First-principles data

## O interstitial near the amorphous Al₂O₃/amorphous InGa₃Zn₂O₈ interface, host a-InGa₃Zn₂O₈, depth from interface 1: 0.2 Å, bonded neighbors: 1 O at q = +2, 2 Ga and 2 Zn at q = -2, Fermi level: VBM of a-InGa₃Zn₂O₈, reservoir: O₂ molecules
hybrid DFT (HSE06) results
remark: one site in one model; includes a wider rearrangement of the stack; not checked against measurements
formation energy, charge state +2: -1.73 eV
formation energy, charge state +1: -0.57 eV

## Si nitride Si-N scission by HF (Si(NH₂)₂(OH)-NHSiH₃ cluster, aqueous phase), explicit solvation by 2 further H2O, 1 mol dm⁻³ etchant, by an associative mechanism
ωB97M-V/SMD//B3LYP-D4 results
remark: this method missed its lab check
ΔG for forming the fourth intermediate, an adduct, from the isolated reactants at 25 °C: -63.4 kJ/mol
free energy of intermediate 5 (adduct) at 25 °C with respect to the separated reactants: -13.8 kJ/mol
Gibbs free energy of TS6 relative to the free reactants at 25 °C (H transfer): -13.7 kJ/mol
relative free energy ΔG of the adduct intermediate Int6 at 25 °C with the separated reactants taken as zero: -26.2 kJ/mol
ΔG_rel(TS7) vs. separated reactants, Si-N dissociation, 25 °C: -18.6 kJ/mol
relative free energy of the product complex (PC) at 25 °C, with the sum of the isolated reactants set to zero: -74.9 kJ/mol